DFT results

methylated amorphous SiO<sub>2</sub> with 2.8 Si-CH<sub>3</sub>/nm² and 1.4 OH/nm² (model of SiOCH), (benzene)(1,3-cyclohexadiene)ruthenium adsorbed, 1.45 nm² cell by transition-state theory on HSE06-D3(BJ)//r2SCAN+rVV10 (remark: not checked against measurements; one patch of a glass that a learned potential made; the slab may have a lower form) -> Arrhenius activation energy E<sub>a</sub>,des for desorption of the intact molecule, T = 250 °C 0.77 eV, log10 of the molecular desorption rate constant in s⁻¹ at 150 °C 8.9, log10 of the molecular desorption rate constant in s⁻¹ at 250 °C 10.6, log10 of the molecular desorption rate constant in s⁻¹ at 350 °C 11.8, log10 of the molecular desorption rate constant in s⁻¹ at 450 °C 12.6
bare W(110), MoO2Cl2 adsorbed on a full inhibitor layer of butanethiol (bound by BuSH → C4H9* + S* + ½ H2; 2.7 per nm²), 1.48 nm² cell by transition-state theory on r2SCAN+rVV10 (remark: not checked against measurements; the adsorbed precursor is ionized, so this holds only at about one per cell; with estimated vibrations) -> Arrhenius activation energy E<sub>a</sub>,des for desorption of the intact molecule, T = 400 °C 0.78 eV, log10(ν<sub>des</sub> / s⁻¹) for desorption of the intact molecule at 400 °C 16.4, log10 of the molecular desorption rate constant in s⁻¹ at 250 °C 8.8, log10 of the molecular desorption rate constant in s⁻¹ at 400 °C 10.6, log10 of the molecular desorption rate constant in s⁻¹ at 550 °C 11.6